First-principles data

With PBE0-D3(BJ)//ωB97X-D3(BJ), we obtain for the gas-phase dissociative electron attachment e⁻ + HtBu-amd → (CH3)2CNC(CH3)NHC(CH3)3 + CH3⁻ (parent molecule: N,N'-di-tert-butylacetamidine) (remark: not checked against measurements) a 0 K thermochemical threshold energy of 3.00 eV.
With CCSD(T)//ωB97X-D3(BJ), we obtain for dissociative electron attachment to gas-phase AsOBr3 yielding AsOBr2⁻ + Br (remark: not checked against measurements) a 0 K thermochemical threshold energy of -2.00 eV.